rev-vdW-DF2 run on HCOOH adsorbed on Mo(110) already carrying 5.3 I adatoms per square nanometre, 1.12 nm² surface supercell finished: shortest O-Mo distance (adsorbate O, surface Mo) = 2.10 Å, shortest C-Mo distance (adsorbate C, surface Mo) = 2.44 Å, longest O–C bond in the adsorbed species = 1.47 Å, C–H bond length in the adsorbate = 1.10 Å, O–H bond length in the adsorbate = 0.99 Å